First-principles data

1. Cr2Mn3Al (P4/mmm): r2SCAN meta-GGA cell volume per atom 11.2 Å³/atom
2. LiZrRhGe (#216): WC calculated bandgap 1.56 eV
3. LiTaRuGe (F-43m): DFT (PBEsol) cell volume per atom 13.8 Å³/atom
4. Cu2GeCl6 (R-3): TM (remark: doubtful: it includes the strain energy of another functional's geometry) ΔHf -0.67 eV atom⁻¹
5. Hf2SnS4Se2 (Cm): PET-OMAD-S+D3(BJ) (machine-learned potential) compression modulus 42 GPa
6. AgCNS (#58), +1.5% equibiaxial strain in (001): DFT (PBEsol) E_strain 0.628 meV atom⁻¹, avg. in-plane stress (+ = tension) 0.321 GPa
7. ZnGa3 (P-6m2), on the lattice of ZnAl3: DFT (PBEsol) (remark: without LO-TO splitting) highest phonon wavenumber at q = 0 (without LO–TO splitting) 189 cm-1
8. AgCuAl (#69): optPBE-vdW cell volume per atom 16.1 Å³/atom
9. WTiRh6 (#187): r2SCAN meta-GGA calculated bandgap 0.00 eV
10. Lu2Al2GaN5 (#166), -3.6% [1-100] uniaxial strain: r2SCAN meta-GGA lowest optical phonon frequency at Γ (imaginary shown as negative) 61.11 cm-1, ⟨ε∞⟩ 7.088, directionally averaged long-wavelength refractive index 2.662
11. Cu2MnSiSe2Te2 (#42): HSE06 hybrid DFT cell volume per atom 24.8 Å³/atom
12. Rb2YScSe4 (#10): mTASK (remark: doubtful) conduction-band effective mass 0.94 m_e
13. HgHfI6 (#148): DFT-LDA (remark: without LO-TO splitting) highest phonon wavenumber at q = 0 (without LO–TO splitting) 156 cm-1
14. Cd3Zn3S2Se4 (#156): Stillinger-Weber (force field) (remark: without LO-TO splitting) highest phonon wavenumber at q = 0 (without LO–TO splitting) 418 cm-1
15. Ba2ZnSn (#225): MS2 calculated bandgap 0.00 eV
16. AuCu4In (P3m1): r2SCAN meta-GGA orientationally averaged unscreened plasma frequency 6.849 eV, intraband plasma energy for polarisation parallel to the basal plane 6.685 eV, unscreened plasma frequency along c 7.166 eV, ρ0λ averaged over transport directions 10.64 10⁻¹⁶ Ω m², bulk resistivity × MFP, basal plane 10.48 10⁻¹⁶ Ω m², ρ × λ parallel to the c axis 10.97 10⁻¹⁶ Ω m²
17. LiAg2Al3Te6 (#157): WC cell volume per atom 26.1 Å³/atom
18. Cd5MgS4TeSe (#6): r2SCAN meta-GGA density 4.724 g/cm^3, mean distance to the closest neighbouring atom 2.558 Å, a 5.967 Å, length of lattice vector b 4.250 Å, unit-cell edge length c 12.77 Å, lattice angle β of the conventional cell 90.16 deg
19. BaAuZn2Sn (#107): HISS (remark: without LO-TO splitting) highest phonon wavenumber at q = 0 (without LO–TO splitting) 161 cm-1
20. BaCaZnBi2 (Cmc21): r2SCAN meta-GGA calculated Eg (direct) 0.414 eV
21. KRuSe2 (R3m): BLYP D(E) averaged from about 0.2 eV below to about 0.2 eV above EF 1.188 states/eV per atom, average Fermi velocity 1.703 10⁵ m/s
22. VGeSb (#107): HSE06 hybrid DFT θD from the mean sound velocity 457.4 K
23. TaPtCu (#187): DFT (PBEsol) D(E) averaged from about 0.2 eV below to about 0.2 eV above EF 0.567 states/eV per atom, average Fermi velocity 5.553 10⁵ m/s, Voigt–Reuss–Hill shear modulus 86.72 GPa, Young's modulus E in the Hill approximation 232.7 GPa, C11 404.3 GPa, C12 225.6 GPa
24. PbCrF6 (#148): r2SCAN meta-GGA magnetic moment 0.25 Bohr magnetons per atom